{"formula": "CaSiN2", "sg": "P212121", "xc": "r²SCAN", "formation energy from the elements [eV atom⁻¹]": -1.43}
{"formula": "HgPt(CN)2", "sg": "Immm", "xc": "r2SCAN+D4", "density [g/cm3]": 8.11, "density of states at the Fermi energy [per eV per atom]": 0.16}
{"formula": "Rb5K3O4", "sg": "Pm, No. 6", "xc": "r²SCAN", "density [g/cm3]": 3.85, "energy relative to competing phases [meV per atom]": 13, "cohesive energy [eV atom⁻¹]": 2.56}
{"formula": "MgP4", "sg": "C2/c, No. 15", "xc": "DD-r2SCANH", "calculated band-gap energy [eV]": 1.71}